Computed values

DFT (PBEsol) gives Ir2SrZn in #166 a bulk modulus K of 96 GPa.

DFT (PBEsol) predicts that BaS4W in #141 has a ΔEf of -1.05 eV atom⁻¹.